DFT results

| formula | symmetry | case | functional | remark | integrated spin density summed over all Hf sites [electrons] | integrated spin density summed over all Mg sites [electrons] | integrated spin density summed over all O sites [electrons] | integrated spin density summed over all Si sites [electrons] |
|---|---|---|---|---|---|---|---|---|
| o-hafnia | Pca2₁, no. 29 | complex formed by a substitutional silicon impurity at the hafnium site and a substitutional magnesium impurity at the hafnium site, q = -3, S = 1/2, approximately C1 symmetry | DD-PBE0 on HSE06 geometries | the electron may be partly the host's own | 0.04 | 0.00 | 0.35 | 0.60 |